* Nb6VAl [Pm-3], hafnium substituting for vanadium, sublattice concentration 1/4: r2SCAN+rVV10 average DOS within approximately ±0.4 eV of the Fermi level 0.990 states/eV per atom